{"formula": "triclinic MoBiCsSe5", "sg": "P1", "xc": "r2SCAN", "formation energy [eV per atom]": -0.70}